DFT results

We ran r2SCAN meta-GGA on MgZn3S3Te in P3m1, No. 156 (under +4.5% shear between [0001] and [1-100]) and found that its average electron effective mass is 0.21 m_0.

When Cs6TaNbSe8 in P-43m, No. 215 (constrained to the Cs6TaNbPo8 lattice) is calculated with r2SCAN meta-GGA, the average electron effective mass is 1.04 m_0.

In the lab, Ar (Fm-3m) shows an electron mass of 0.5 m_e (solid, from Wannier series of Xe impurity, impurity exciton spectra). When fcc Ar in Fm-3m is calculated with r²SCAN+D3(BJ), the average electron effective mass is 0.57 m_0.

We ran HSE06+D3(BJ) on C6H2Br2N2O in P212121, No. 19 (P = 4 GPa) and found that its average electron effective mass is 2.88 m_0.